Calculated properties

Calculations on the etch step *RuO2Cl + *Cl → RuO2Cl2(g) (the Ru is an adatom, and takes Cl from the terrace) on Ru(10-10) with 1.1 Cl per nm² on its terrace (0.92 nm² cell) with r2SCAN+rVV10 (remark: r2SCAN+rVV10's magnetism here may be an artefact) yield a ruthenium-chlorine distance in the transition-state geometry, for the bond that forms of 3.30 Å, a Ru-Cl separation at the saddle point (bond broken in the reaction) of 3.57 Å and a lower bound for the TS imaginary mode (magnitude) of 67 cm-1.

Calculations on an O atom (neighbours In at 2.01 Å (which has 5 O), In at 2.02 Å (6 O), In at 2.08 Å (6 O); 2.73 Å from the defect) at interstitial H (charge -1; as H on metal; nearest metals In at 1.9 Å, In at 1.9 Å, In at 3.1 Å, In at 3.3 Å and Zn at 3.4 Å) in amorphous In-Zn oxide (In:Zn = 5:1) with r2SCAN ΔSCF (remark: not checked against measurements; a learned potential made the glass; usually not the lowest form at this charge; without the cell's charged background, about 0.2 eV higher per unit of positive charge) yield an O 1s core-level binding energy shift relative to the O average in the defect-free film of -0.63 eV.